DFT results

KAg2PS4 (space group I-42m) | r²SCAN (remark: doubtful) | lowest Γ-point phonon frequency excluding acoustic modes (imaginary reported as negative): 19.69 cm⁻¹
orthorhombic TiMo$_3$ (space group Immm) | PET-OMat-S (machine-learned potential) | highest Γ-point phonon frequency of the simulation cell: 280.9 cm⁻¹
orthorhombic Al$_4$AsSb$_3$ (space group Pmm2) | r²SCAN | V/N: 27.7 A^3/atom
rhombohedral YNiGa$_2$ (space group R-3m), using the YNiSi$_2$ cell parameters | HSE | calculated band-gap energy: 0.00 eV
monoclinic NaTlSe$_2$S (space group Cm) | WC | V/N: 26.2 A^3/atom
cubic PdAl$_2$ (space group Fm-3m) | rSCAN (remark: doubtful: it includes the strain energy of another functional's geometry) | ΔE$_f$: -0.64 eV/atom
monoclinic Ga$_3$P$_2$Sb (space group Cm) | CHGNet 0.3.0 (machine-learned potential) | lowest Γ-point phonon frequency excluding acoustic modes (imaginary reported as negative): 44.83 cm⁻¹
trigonal Zr$_2$SnSe$_3$Te$_3$ (space group P3m1) | r²SCAN+rVV10 | ΔE$_f$: -0.99 eV/atom